{"compound": "Ba4SeS2Te", "space_group": "Pmmm", "method": "r2SCAN+D3(BJ)-ATM", "ε(0)": 15.4}